* HfGeSiO₆ (space group P2, no. 3): GGA-PBE mean distance from the Hf site to its 4 nearest neighbours 1.952 Å
* ZrHfO4 (space group C2): GGA-PBEsol mean distance from the Hf site to its 4 nearest neighbours 1.937 Å
* NaHHf₂O₅ (space group Cm, no. 8): r2SCAN+D3(BJ) mean distance from the Hf site to its 4 nearest neighbours 2.029 Å
* ordered Hf₀.₅Zr₀.₅SiO₄ (space group Pm, no. 6): GGA-PBEsol mean distance from the Hf site to its 4 nearest neighbours 2.003 Å